formula, space group, case, functional, ruthenium Bader net charge at a total defect charge of +1 [e], ruthenium Bader net charge at a total defect charge of 0 [e], ruthenium Bader net charge at a total defect charge of -1 [e], ruthenium Bader net charge at a total defect charge of -3 [e]
cristobalite-like germanium(IV) selenide, #122, ruthenium incorporated on the germanium sublattice, r2SCAN+rVV10, 0.52, 0.48, 0.46, 0.48